r²SCAN predicts that the Cl(O)–F(i) pair in monoclinic zirconium oxide (charge 0, on the O site with 3 Zr at 2.05 to 2.16 Å) (remark: such values missed their lab check, which had only other elements) has an initial-state ΔBE(Zr 3d) vs. defect-free crystal (single atom at r = 4.7 Å from defect center) of 0.19 eV.